We ran PBEsol on PbB₂HfO₆ in R3̄, #148 and found that its wavenumber of the lowest-lying optical phonon at the Brillouin zone centre (negative if imaginary) is 72.21 cm^-1, its average ε∞ is 4.198, its n∞ (orientational average) is 2.049 and its signed birefringence (nε − nω) is -0.110.
When SnZnSe₂ in P6₃mc, #186 is calculated with r2SCAN+rVV10, the wavenumber of the lowest-lying optical phonon at the Brillouin zone centre (negative if imaginary) is 16.93 cm^-1.
We ran PET-OMat-S (machine-learned potential) on ordered LaTa₀.₅Nb₁.₅Au₂ in C222, #21 and found that its wavenumber of the lowest-lying optical phonon at the Brillouin zone centre (negative if imaginary) is -68.08 cm^-1.
When PdSnSeS₂ in C2/m, #12 is calculated with rVV10, the wavenumber of the lowest-lying optical phonon at the Brillouin zone centre (negative if imaginary) is 29.57 cm^-1.